compound, symmetry, system, method, density of states within about 0.2 eV of the Fermi level [states/eV per atom], energy relative to the unstrained cell [meV/atom], "mean in-plane stress, positive in tension [GPa]"
Ni₂YSi₂, "I4/mmm, No. 139", -2% biaxial strain in the (110) plane, DFT (LDA), 0.584, 9.511, -5.330